near-interfacial H_i defect in an a-HfO2/a-In2O3 stack, depth of 6.8 Å in amorphous In2O3 from interface 2, 1 O neighbor(s) in charge state +1, 2 In neighbor(s) in charge state -1 | TASK (remark: one site in one model; one charge is only metastable; its depth differs with its charge; the same calculation in HSE06 missed its lab check) | (+1/-1) charge transition level above the a-In2O3 VBM 3.25 eV